{"compound": "Ba2La2CoTe2O12", "space_group": "R-3", "system": "at 600 K", "method": "r2SCAN+U", "median heat-carrier MFP [nm]": 15, "median speed of heat-carrying phonons [km/s]": 2.6, "median phonon lifetime (heat-carrying modes) [ps]": 5.1}